optB88-vdW//r2SCAN+rVV10 run on bare Mo(110), reaction RuCp2 → Ru(C5H5)* + C5H5* (RuCp2 = bis(cyclopentadienyl)ruthenium), 1.12 nm² cell (remark: r2SCAN+rVV10 missed its lab check on barriers; a higher saddle may lie on the way; crowded by its periodic images; the adsorbed molecule has a nearly broken bond) finished: Ea from the adsorbed state = 1.01 eV
LDA run on polar orthorhombic Hf0.5Zr0.5O2 (space group 29) with cation-site Be at 3.12% and compensating O vacancies on 1.56% of the O sublattice, biaxially strained (-2%) (111) film, one Zr16Hf15BeO63 special quasi-random supercell, monodomain state, direction 1 the long axis and direction 3 the polar axis, with P measured from fluorite (remark: not checked against measurements) finished: piezoelectric coefficient e33 = -1.94 C/m2, piezoelectric coefficient e31 = -0.93 C/m2, piezoelectric coefficient e32 = -1.60 C/m2, piezoelectric coefficient e15 = -0.11 C/m2, piezoelectric coefficient e24 = 0.75 C/m2
harmonic transition-state theory on optB88-vdW//rev-vdW-DF2 run on TiBr4* + AlCl2* → AlBrCl2* + TiBr3* step on the (110) surface of Al3Ti with Al termination (remark: the same calculation in rev-vdW-DF2 missed its lab check on barriers; the program warned about an electronic state) finished: log10 of the site-normalized forward rate constant in s⁻¹ at unit coverages, 200 °C = 9.8, log10 of the site-normalized forward rate constant in s⁻¹ at unit coverages, 300 °C = 10.2, log10 of the site-normalized forward rate constant in s⁻¹ at unit coverages, 400 °C = 10.5, lg(k_rev/s⁻¹) at 300 °C, site-normalised, unit coverages = 10.3
LDA on r2SCAN+rVV10 geometries run on unsupported (001) nanosheet comprising 6 cationic layers of orthorhombic Pca21-HfO2, polar axis c, 1×2 cell, with 2 × (OH⁻ added on the positive face and H⁺ added on the negative face), doped with 1 La for Hf and 1 interstitial H per 52 Å² cell, dopants in the outermost cation layer at the polarization's positive face (remark: the same calculation in r2SCAN+rVV10 missed its lab check; includes a lasting rearrangement of the host) finished: segregation energy E_seg relative to the centre of the film (negative if favourable) = -1.449 eV per La
r2SCAN run on SiC (P63mc, no. 186), 4H, loaded perpendicular to the (10-10) planes, transverse cell dimensions clamped finished: tensile stress (true) at 16.8% extension = 52.2 GPa, tensile stress (true) at 18% extension = 51.7 GPa, tensile stress (true) at 19.5% extension = 50.4 GPa, tensile stress (true) at 21% extension = 45.0 GPa
transition-state theory on HSE06-D3(BJ)//r2SCAN+rVV10 run on a-SiO2 with an OH site density of 4.1 sites/nm², reaction [C4H9O3P]H* + HfI4 → [C4H9O3P]HfI3* + HI at a full inhibitor layer of butylphosphonic acid (bound by BuPO3H2 + OH* → PC4H10O3* + H2O; 3.4 per nm²), 1.45 nm² slab cell, gas phase at 10 Pa (remark: not checked against measurements; a chelated product may be lower; one patch of a glass that a learned potential made; the slab has a lower form; with estimated vibrations) finished: log10 of the net rate per site in s⁻¹ at 150 °C, ignoring competing reactions = 4.0, log10 of the net rate per site in s⁻¹ at 250 °C, ignoring competing reactions = 3.9, log10 of the net rate per site in s⁻¹ at 350 °C, ignoring competing reactions = 3.9
r2SCAN+rVV10//rev-vdW-DF2 run on c-[C(C(CH3)2)CHCHC(CH3)CHCH]* → c-[C(C(CH2)(CH3))CHCHC(CH3)CHCH]* + H* on Ru(10-11) (remark: not checked against measurements) finished: reaction energy E_rxn, non-interacting separate adsorbates = -0.76 eV
rev-vdW-DF2 run on R-type WS2 homobilayer switching from AbA BcB to AbA CaC stacking by interlayer sliding, out-of-plane pressure of 1 GPa, stacking labeled bottom to top, anions in uppercase (remark: not checked against measurements; sensitive to the choice of valence shells) finished: formation energy of a shear domain wall within the FK model = 1.167 eV/nm, tensile domain wall energy (Frenkel-Kontorova model) = 1.853 eV/nm, tensile domain wall thickness in the FK model = 5.66 nm